Computed values

formula; symmetry; theory; result
LaLuO3(001) [Pnma]/CuAlSe2(101) [I-42d] stack; -; r²SCAN+rVV10 with HSE06 band edges; "valence-band offset (film minus the substrate) -2.13 eV; conduction-band offset (film minus the substrate) 2.12 eV"
NaF(100) [Fm-3m]/LaVO4(010) [P2_1/c] interface; -; r²SCAN+rVV10; "work per unit area to separate the interface into two free surfaces 0.485 J m-2; shortest nearest-neighbour distance across the interface 2.25 Å; interfacial dipole shift -1.17 eV"
ZrTa2C2; R-3m; r2SCAN meta-GGA; "volumetric mass density 11.73 g/cm3; energy relative to competing phases -9 meV atom⁻¹; cohesive energy 8.20 eV/atom; DOS at E_F 0.19 per eV per atom"
Os(10-11) [P6_3/mmc]/AlN(11-20) [P6_3mc] interface; -; r²SCAN+rVV10; "shortest nearest-neighbour distance across the interface 2.08 Å; interfacial dipole shift 1.11 eV"